Calculated properties

ordered MoS$_{1.25}$Se$_{0.75}$ (space group #156), $\mathrm{Vac_{Mo}}^{0}$ defect (site 2 of 4), simulation box of 36 atoms by PBE+D3(BJ) → mean radial displacement of the defect's first coordination shell (positive outward) -0.110 Å, maximum host-atom displacement 0.122 Å
CuAl, (110) film, about 10 Å thick, with Bi for the outermost Al by PBE+D3 → N(E) within ~0.2 eV of E$_{F}$ 0.417 states/eV per atom
SnGe3 (space group P63mc), neutral Sn-on-Ge antisite (next to 1 Ge and 3 Sn), 32-atom cell, Ge-rich by WC (remark: doubtful: it includes the strain energy of another functional's geometry) → formation enthalpy 0.28 eV
In$_{2}$GaSb$_{3}$ (space group #44), (1 0 0) facet, slab thickness = 6.8 Å by DFT-PBEsol → E$_{vac}$ − E$_{CBM}$ 4.53 eV